crystal  space group  case  functional  remark  result
Hf2Nb2TiC5  R3m, No. 160  Mn at the Ti position (Mn_{Ti}), 1 in 4  DFT-r2SCAN  -  spin polarisation near the Fermi level 0.04 %
Ho2Fe6BC3  P-6m2, No. 187  -  DFT-PBEsol  -  spin polarisation near the Fermi level -59.36 %; maximum spin magnetic moment on a single atom 3.691 μ_B
Hf2Mn3Fe  R-3m  -  HSE12  -  spin polarisation near the Fermi level 9.49 %; maximum spin magnetic moment on a single atom 3.607 μ_B
CoIn2  Fddd, No. 70  (100) slab, 3.9 Å film  HISS  doubtful  spin polarisation near the Fermi level 16.93 %
CaPd7  Fm-3m  Co substituting for Pd (next to 12 Pd), 1 in 28  HISS  doubtful  spin polarisation near the Fermi level -48.56 %; net μ_spin per cell 8.869 μ_B
VSnSSe3  Pm, No. 6  freestanding sheet, 2 layers  BEEF-vdW  doubtful  spin polarisation near the Fermi level 60.48 %
Nb2VPd9  P4/mmm, No. 123  neutral Pd vacancy defect (Va_{Pd}) (site 3 of 4), 24-atom cell  DFT-r2SCAN  -  spin polarisation near the Fermi level 31.98 %; net μ_spin per cell 6.527 μ_B; maximum spin magnetic moment on a single atom 2.385 μ_B
MnPd2In  Fm-3m  (110) surface, 8.9 Å film  DFT-HSE06  doubtful  spin polarisation near the Fermi level -11.47 %
MnPdP  P4/nmm, No. 129  (100) slab, 7.3 Å film  DFT-r2SCAN  -  spin polarisation near the Fermi level 2.72 %; maximum spin magnetic moment on a single atom 3.810 μ_B
CoCu2Al3  P3m1, No. 156  (11-20) slab, 6.8 Å film  DFT-HSE06  doubtful  spin polarisation near the Fermi level 11.85 %
D03 Fe3Ga  Fm-3m, No. 225  Pt at the Fe position (Pt_{Fe}) (next to 4 Fe and 4 Ga), 1 in 24  r2SCAN-L  -  spin polarisation near the Fermi level -47.21 %; net μ_spin per cell 54.07 μ_B; maximum spin magnetic moment on a single atom 2.525 μ_B
EuPd3  Pm-3m, No. 221  (111) slab, 7.1 Å film  HSEsol  -  spin polarisation near the Fermi level 0.02 %; maximum spin magnetic moment on a single atom 6.934 μ_B